Crystal & Symmetry & Case & Functional & Lattice parameter a [angstrom] & ρ_calc [g/cm³] & ⟨dNN⟩ [angstrom] & Shortest Cu–X distance (X in the first shell) [angstrom] & d_max from Cu to its first coordination shell [angstrom] & ΔV/V [%] & measured \\
\hline
L12 Cu3Au & Pm-3m & at 12 GPa & DFT (PBEsol) & 3.642 & 13.33 & 2.575 & 2.575 & 2.575 & -5.831 & Cu3Au (simple cubic, cP4, Pm-3m) at ambient pressure: a = 3.749 Å \\